DFT results

harmonic transition-state theory on RPBE//rev-vdW-DF2 gives the elementary step CCHCHCHCCH2CH2CO* + * → CCHCHCHCCHCH2CO* + H* on Rh(211) a log10 k_fwd (s⁻¹) at 200 °C of 4.5, a log10 k_fwd (s⁻¹) at 300 °C of 5.9, a log10 k_fwd (s⁻¹) at 400 °C of 6.9 and a log10 of the reverse rate coefficient in s⁻¹ per surface site at 300 °C, for unit coverages of the reacting species of 5.4.
r2SCAN gives an O atom (bonded to 3 In and 1 Ga at 1.86 to 2.37 Å) in amorphous indium gallium zinc oxide with an atomic ratio of In:Ga:Zn = 2:1:1 (defect-free, quenched sample 4) (remark: such values missed their lab check; a learned potential made the glass; the sign means little, as η is near 1) a ¹⁷O NMR quadrupolar coupling parameter C_Q of 1.67 MHz and an electric field gradient asymmetry parameter of 0.97.
PBE0-D3(BJ)//ωB97X-D3(BJ) gives the gas-phase dissociative ionization e⁻ + n-C5H12 → nPr⁺ (rearranged) + C2H5 + 2 e⁻ (parent molecule: pentane) a thermochemical reaction threshold ΔE(0 K) of 10.77 eV.
LAK on r2SCAN geometries gives a Ga atom (bonded to 4 O; 3.51 Å from the defect) at interstitial H (charge -1; as H on metal; nearest metals Zn at 1.7 Å, Ga at 1.7 Å, Zn at 2.8 Å, Zn at 2.9 Å and Ga at 3.1 Å) in amorphous indium gallium zinc oxide with an atomic ratio of In:Ga:Zn = 5:1:3 (remark: such values missed their lab check; a learned potential made the glass; usually not the lowest form at this charge; includes a lasting rearrangement of the glass) a quadrupole interaction constant C_Q of the ⁷¹Ga nucleus of -11.6 MHz.
r2SCAN on HSE06 geometries gives a C-for-O substitution next to a N-for-O substitution in sapphire (Al2O3) (charge +1, spin 1, about C1 symmetry) (remark: such values missed their lab check; the ground state is unsure; not corrected for spin contamination; values under 150 MHz may be the supercell's) a ZFS parameter D (spin-spin only) of 14375 MHz and a magnitude of the transverse zero-field splitting from dipolar spin-spin coupling alone of 78 MHz.
LAK on r2SCAN geometries gives an In atom (bonded to 6 O; 3.34 Å from the defect) at interstitial H (charge -1; as a hydroxyl; nearest metals Zn at 2.5 Å, In at 2.7 Å, In at 2.8 Å, Ga at 2.9 Å and Zn at 2.9 Å) in amorphous In-Ga-Zn oxide (In:Ga:Zn = 2:2:1) (remark: such values missed their lab check, which had only other elements; a learned potential made the glass; it may ionize in a larger cell; metals trap two of the electrons, and in HSE06 such forms are almost never as stable as charge +1; includes a lasting rearrangement of the glass) an indium-115 quadrupolar coupling C_Q of 145 MHz.
binary-encounter-Bethe (BEB) theory on Hartree-Fock orbitals with an ωB97M-V threshold predicts that gaseous Te(NH2)2 (name: diamidotellurium) (remark: not checked against measurements) has a total electron-impact ionization cross section at the peak of 10.1 Å² and an electron energy at which the ionization cross section peaks of 66 eV.
r2SCAN predicts that a Ga atom (neighbours O at 1.81, 1.88, 1.90 and 1.90 Å; nearest metal Ga at 3.08 Å; 2.2 Å from the defect) at interstitial H (charge 0; as H on metal; nearest metals Zn at 1.7 Å, Ga at 2.2 Å, Ga at 2.7 Å, In at 2.9 Å and Zn at 3.2 Å) in InGaZnO4 quenched into the amorphous state at 3 K ps⁻¹ (remark: a learned potential made the glass; this form is never the stable one in HSE06) has a l = 0 component of the spin population in the atom's PAW augmentation sphere of -0.004 electrons, a p-electron spin moment of the atom within its PAW sphere of -0.005 electrons and a d component of the site-projected spin magnetisation (PAW sphere) of 0.003 electrons.
HSE06 predicts that interstitial Mo in rutile SnO2 (P42/mnm) (remark: a lower state may be missing; less sure for a partly filled d or f shell; the host's gap may be too narrow; this method missed its lab check) has a charge-state transition level (+3/+2) referenced to the VBM of 2.53 eV and a charge-state transition level (+3/+2) under the CBM of 0.33 eV.
HSE06 predicts that oxygen vacancy (V_O) close to the interface between amorphous HfO2 and amorphous InGaZnO4 (6.3 Å into the amorphous InGaZnO4 from interface 1, at a site bonded to 2 Ga + 1 In) (remark: one site in one model; a metastable level; includes a wider rearrangement of the stack; not converged with the cell's size; this method missed its lab check; includes rebonding) has a charge transition level above the a-InGaZnO4 VBM for +1 → 0, at the fixed geometry of the initial charge state of 2.93 eV, an E_relax after vertical transition (+1 → 0) of 1.32 eV, a charge transition level above the a-InGaZnO4 VBM for 0 → +1, at the fixed geometry of the initial charge state of 0.40 eV, an E_relax after vertical transition (0 → +1) of 1.20 eV and a ΔQ (+1/0) of 8.1 amu^½ Å.
transition-state theory on r2SCAN+rVV10 gives the etch step HF(g) → F (on 1 Ir) + H (on 1 Ir) (HF breaking its H-F bond) on clean Ir(111) (1.02 nm² cell) (remark: not checked against measurements) a lg(r/s⁻¹) per free surface site at 25 °C, starting from the gas at a pressure of 1 Torr of -0.2, a lg(r/s⁻¹) per free surface site at 250 °C, starting from the gas at a pressure of 1 Torr of 1.1, a lg(r/s⁻¹) per free surface site at 600 °C, starting from the gas at a pressure of 1 Torr of 2.0, a log10(k/s⁻¹) from the adsorbed state at 25 °C of 4.5 and a log10(k/s⁻¹) from the adsorbed state at 250 °C of 7.2.
ωB97M-V//ωB97X-D3(BJ) predicts that the precomplex for the vapor-phase addition of MoO2Br2 to cyclic OSiH2OSiH2 forming MoO2(OSiH2OSiH2Br)Br (singlet; second reactant: a molecular model of a siloxane ring of two Si; surface modeled: silica) (remark: not checked against measurements) has an enthalpy relative to the separated reactants at 298 K of -56.0 kJ mol⁻¹.
PBEsol ΔSCF on r2SCAN+rVV10 geometries gives a surface Si atom (bonded to 4 O, and to O of the adsorbate; 1.5 Å below the adsorbate-free surface's top heavy atom) beside intact adsorbed benzaldehyde on dehydrated a-SiO2 surface carrying free OH groups (1.4 per nm²) alongside strained, exposed Si atoms (coverage 0.69 per nm²) (remark: its lab check passed, but had no case like this; one small patch, and a learned potential made the glass; the surface is metastable, as it has a lower form; at best metastable, as a reacted form is lower) a binding energy E_b of the silicon 2p3/2 level with respect to the vacuum level of the surface without adsorbates (calibrated to one measured line) of 109.08 eV and a ΔE_B(Si 2p3/2) relative to the substrate line of 0.51 eV.
RPBE//r2SCAN+rVV10 predicts that the reaction Al* + F* + Hhfac(g) → Al(hfac)* + HF(g) at a top Al atom (originally bonded to 3 N and 3 F) on AlN(0001), with three F for every four top Al atoms (1.33 nm² cell) (remark: not checked against measurements; the polar slab has an unscreened field) has a ΔE_uptake of the ligand of -0.47 eV.
r2SCAN + a Boltzmann size-effect model predicts that palladium boride (Pd2B) (Pnnm) ((110) top surface, current in that plane and perpendicular to [001], single crystal with fully diffuse surfaces) (remark: not checked against measurements; its bulk resistivity comes from a calculation that missed its lab check) has a square-wire resistivity at 295 K and 5 nm linewidth of 22.6 μΩ cm, a square-wire resistivity at 295 K and 10 nm linewidth of 15.7 μΩ cm and a square-wire resistivity at 295 K and 20 nm linewidth of 12.1 μΩ cm.
ωB97M-V//r2SCAN+rVV10 gives RuCp2 adsorbed on bare rutile TiO2(110) (coverage 0.87 per nm², intact) (remark: not checked against measurements; depends on the slab's thickness) an E_ads (negative for stable adsorption) of -0.94 eV.